{"compound": "pristine tantalum (110) substrate", "system": "Mg atom (in C10H8Mg; bonded to 7 C, and to 3 Ta of the surface) of reacted MgCp2 (split into C10H8Mg (on Ta) and 2 × H (on Ta)), surface coverage 0.81 nm⁻²", "method": "RPBE ΔSCF on r2SCAN+rVV10 geometries", "remark": "its lab check passed, but had no case like this; its calibration, in a metal, may not carry over; other products may be lower", "core-level Mg 2p3/2 binding energy (from the Fermi level, calibrated to one measured line) [eV]": 50.36}
{"compound": "clean Ge(100)-p(2×2) surface with asymmetric dimers", "system": "Mg atom (in C5H5Mg; bonded to 5 C, and to 2 Ge of the surface) of the adsorbed product of the step MgCp2 → Mg(C5H5)* + C5H5*, surface coverage 0.78 nm⁻²", "method": "HSE06 ΔSCF on r2SCAN+rVV10 geometries", "remark": "its lab check passed, but had no case like this; its calibration, in a metal, may not carry over; the product may have lower forms", "core-level Mg 2p3/2 binding energy (from the vacuum level of the adsorbate-free surface, calibrated to one measured line) [eV]": 55.04}